formula & method & remark & result \\
\hline
B for Si in plane 1 (site 2, with 2 Ti and 3 Si as neighbours) at a contact of amorphous Ti0.50Si0.50 on Si, sample 16 & DFT-r2SCAN & - & excess volume introduced by the dopant -14.7 Å^3; post-dopant-removal residual energy -0.00064 eV; magnitude of the irreversible volume change left after dopant removal 0.31 Å^3 \\
S replacing Ge in layer 3 at an amorphous Ti$_{0.62}$(Si,Ge)0.38 contact to Si$_{0.5}$Ge$_{0.5}$ (sample 3, site 3, nearest neighbours: 1 Ti, 1 Ge, 2 Si) & DFT-r2SCAN & - & excess volume introduced by the dopant -2.65 Å^3; post-dopant-removal residual energy 0.00026 eV; magnitude of the irreversible volume change left after dopant removal 0.16 Å^3 \\
B hopping along Si⁰-Si²⁺-O at a Si(001)/SiO2 interface, model B (entry 20: Si-Si 2.36 Å, Si-O-Si 142°) & DFT-HSE06 & - & defect formation energy relative to the atom in c-Si 2.80 eV \\
P_Si defect at film site 8 of Si/a-Ti$_{0.50}$Si$_{0.50}$ interface sample 1 (coordination environment: 7 Ti, 1 Si) & DFT-r2SCAN & - & excess volume introduced by the dopant -1.21 Å^3; post-dopant-removal residual energy 0.00030 eV; magnitude of the irreversible volume change left after dopant removal 0.14 Å^3 \\
O adsorbed on monolayer Ru on Re(0001) after exposure to 300 L of O$_2$ at 600 K & kinetic Monte Carlo on the mean of r2SCAN and BEEF-vdW & a saddle wasn't confirmed & oxygen coverage 0.57 ML \\
fluorine jump along the Si⁰-Si¹⁺-O linkage (entry 30, Si-Si = 2.33 Å, Si-O-Si = 138°) in model G of a thick Si(001)-SiO$_2$ interface & DFT-HSE06 & - & defect formation energy relative to the atom in c-Si -0.03 eV \\
substitutional P at the Ge site with 5 Ti and 2 Si neighbours (site 6) in the amorphous layer of the a-Ti$_{0.50}$(Si,Ge)0.50/Si$_{0.5}$Ge$_{0.5}$ contact (sample 6) & DFT-r2SCAN & - & excess volume introduced by the dopant -0.659 Å^3; post-dopant-removal residual energy 0.0016 eV; magnitude of the irreversible volume change left after dopant removal 0.14 Å^3 \\
Si hopping along Si²⁺-O-Si³⁺ at a Si(110)/SiO2 interface, model D (across 12: Si-O-Si 134°) & DFT-HSE06 & - & E$_{mig}$ 1.33 eV \\
As substituting for Si in atomic plane 1 of the interface between amorphous Ti$_{0.50}$(Si,Ge)0.50 and Si$_{0.5}$Ge$_{0.5}$ (site 1, coordinated by 3 Ge and 1 Si, sample 15) & DFT-r2SCAN & - & excess volume introduced by the dopant 1.94 Å^3; post-dopant-removal residual energy 0.00081 eV; magnitude of the irreversible volume change left after dopant removal 0.036 Å^3 \\
a Σ7(123) grain boundary in Mo with S in hole 1 & LDA (VASP, on a learned potential's structure, mesh ang: 32) & - & ΔE$_{seg}$ per defect -2.53 eV; grain boundary formation energy -0.14 J/m2 \\
S_Ge defect at film site 2 of Ge/a-Ni$_{0.50}$Ge$_{0.50}$ interface sample 3 (coordination environment: 2 Ni, 3 Ge) & a tunnelling model on HSE06 + spin-orbit coupling & - & common logarithm of the specific contact resistance ρ$_c$ in Ω·cm² -9.15 \\
B substituting for Si in atomic plane 1 of the interface between amorphous Ti$_{0.50}$(Si,Ge)0.50 and Si$_{0.5}$Ge$_{0.5}$ (site 1, coordinated by 2 Ge and 2 Si, sample 13) & a tunnelling model on HSE06 + spin-orbit coupling & - & common logarithm of the specific contact resistance ρ$_c$ in Ω·cm² -8.90 \\